1. amorphous In-Ga-Zn-O (In:Ga:Zn = 1:3:2), O atom (bonded to 1 In and 2 Ga; 3.15 Å from the defect) at an O vacancy holding one H (charge -1; as H on metal; the missing O was bonded to 2 In, 1 Ga and 1 Zn; nearest metals Ga at 1.8 Å, In at 1.9 Å, Zn at 2.6 Å, In at 3.0 Å and Ga at 3.6 Å): LAK on r²SCAN geometries (remark: such values missed their lab check; a learned potential made the glass; it may ionize in a larger cell; metals trap two of the electrons, and in HSE06 such forms are almost never as stable as charge +1) ¹⁷O quadrupolar coupling constant C_Q 3.68 MHz
2. low-density a-InGaZnO4 model with ρ = 5.24 g·cm⁻³, O atom (bonded to 2 In and 1 Zn; 2.56 Å from the defect) at an O vacancy (charge 0; the missing O was bonded to 1 In, 1 Ga and 1 Zn; nearest metals Ga at 1.4 Å, Zn at 1.8 Å, In at 2.2 Å, Zn at 3.0 Å and In at 3.5 Å): LAK on r²SCAN geometries (remark: such values missed their lab check; a learned potential made the glass) ¹⁷O quadrupolar coupling constant C_Q -4.98 MHz